{"compound": "InBi", "space_group": "Fm-3m", "method": "PBEsol", "near-Fermi-level density of states (DOS, window half-width ≈ 0.2 eV) [states/eV per atom]": 0.634, "average Fermi velocity [10⁵ m/s]": 11.13}
{"compound": "TlSe-type In0.5Ga0.5Se", "method": "rVV10", "cell volume per atom [Å3/atom]": 26.9}
{"compound": "MnFe3Pd2Ni2", "space_group": "P4mm", "method": "PET-OMat-S (machine-learned potential)", "ΔHf [eV per atom]": -0.04}
{"compound": "Pt2Pd2GeSi", "space_group": "Cm", "system": "-2.4% strain applied along the [010] axis", "method": "PBEsol", "cell volume per atom [Å3/atom]": 15.7}
{"compound": "KRu4O8", "space_group": "I4/m", "method": "PBE", "near-Fermi-level density of states (DOS, window half-width ≈ 0.4 eV) [states/eV per atom]": 0.694}
{"compound": "RuZrN2", "space_group": "P-6m2", "method": "r2SCAN", "near-Fermi-level density of states (DOS, window half-width ≈ 0.2 eV) [states/eV per atom]": 0.629, "average Fermi velocity [10⁵ m/s]": 2.875}
{"compound": "HgCd7S6Te2", "space_group": "P3m1", "system": "+1% biaxial strain in the (0001) plane", "method": "PBEsol", "total energy per atom referenced to zero strain [meV/atom]": 1.248, "average in-plane stress (tensile positive) [GPa]": 0.876}
{"compound": "CoBC", "space_group": "P-6m2", "method": "PBE", "net magnetization [μB per atom]": 0.55}